Simulation summary

Cd<sub>3</sub>HgZn<sub>4</sub>Se<sub>8</sub> [R3m], at 3 GPa by DFT (PBEsol) => cell volume per atom 24.2 Å³/atom
TaCoGa<sub>2</sub> [Cmcm] by r2SCAN meta-GGA => cell volume per atom 14.0 Å³/atom
In<sub>6</sub>AlP<sub>5</sub>Sb<sub>2</sub> [R3m], +2.4% biaxial strain in the (0001) plane by MACE-MPA-0+D3(BJ) (machine-learned potential) => cell volume per atom 28.0 Å³/atom
La<sub>3</sub>ZrIr<sub>2</sub>Rh<sub>2</sub> [P4mm] by PET-OMAD-S (machine-learned potential) => cell volume per atom 20.8 Å³/atom
Ba<sub>2</sub>UCoO<sub>6</sub> [Fm-3m] by MACE-MPA-0 (machine-learned potential) => cell volume per atom 15.2 Å³/atom
Ti5Pt3Ni2Ge5 [C2], at 15 GPa by r2SCAN meta-GGA => cell volume per atom 15.3 Å³/atom
ordered Ba<sub>0.5</sub>Sr<sub>0.5</sub>Cl<sub>2</sub> [P4/mmm] by DFT-LDA => cell volume per atom 27.8 Å³/atom
HfTi4W5 [P4/mmm] by r2SCAN meta-GGA => cell volume per atom 16.4 Å³/atom